First-principles data

Crystal, System, Theory, Remark, Result
reaction in water of the HF2⁻ anion with the silicon nitride model compound Si(NH2)2F-NHSiH3 to break the Si–N bond, "associative pathway, 3 additional explicit waters, etchant concentration 1 mol/L", PBE0-D3(BJ)/SMD//B3LYP-D4, this method missed its lab check, "Gibbs energy of the third intermediate relative to the separated reactants (adduct, 25 °C) 7.5 kJ/mol; Gibbs energy of the fourth transition state relative to the separated reactants (H transfer, 25 °C) 19.2 kJ/mol; Gibbs energy of the fourth intermediate relative to the separated reactants (adduct, 25 °C) 22.0 kJ/mol; Gibbs energy of the fifth transition state relative to the separated reactants (Si-N breaks, 25 °C) 28.4 kJ/mol; Gibbs energy of the product complex relative to the separated reactants (25 °C) -42.3 kJ/mol"
a (110) superlattice of rutile TiO2 and ZrO2, "2 and 2 cation planes in turn, stress-free, space group P-1, the ideal rutile cell's axes a ≤ b", PBEsol on r²SCAN+rVV10 geometries, not checked against measurements, mean Born effective charge of O along a -2.74 e; mean Born effective charge of O along b -2.72 e; mean Born effective charge of O along c -3.26 e
a free-standing (011) film of 3 cation layers cut from polar orthorhombic (Pca21) HfO2, "polar axis c, bare, faces named by its polarization as cut", r²SCAN+rVV10, "not checked against measurements; the film left that phase as it relaxed, and what it became depends on the search", effective coordination number in cation layer 1 (counted from the polarization's positive face) 4.7; effective coordination number in cation layer 2 (counted from the polarization's positive face) 5.4; effective coordination number in cation layer 3 (counted from the polarization's positive face) 4.9
beta-Si3N4 (0001) with 6.0 OH and 6.0 NH groups per nm², "reaction O-H* + Ru(EtCp)(dmpd) → O-Ru(dmpd)* + EtCpH (Ru(EtCp)(dmpd) = (2,4-dimethylpentadienyl)(ethylcyclopentadienyl)ruthenium), slab cell with a surface area of 1.50 nm²", ωB97M-V//r²SCAN+rVV10, not checked against measurements; the slab has a lower form, reaction energy (from the separated reactants to the adsorbed products) 0.44 eV; reaction energy (from the separated reactants to the separated products) 1.65 eV; desorption energy of the gaseous product 1.21 eV